Calculated properties

Crystal  Symmetry  Functional  Result
In2AlGaTe4  Cm  DFT-HSE06  mean distance from Al to its 4 nearest neighbours 2.629 Å; mean distance from Ga to its 4 nearest neighbours 2.644 Å
InAl2Ga3N6  P1  DFT-r2SCAN  mean distance from Al to its 4 nearest neighbours 1.891 Å